Computed values

AgCuNiSn [Pmm2], +3% uniaxial strain along [001] by PET-OMat-S (machine-learned potential) -> energy relative to the unstrained cell 2.761 meV/atom, uniaxial stress, positive in tension 1.813 GPa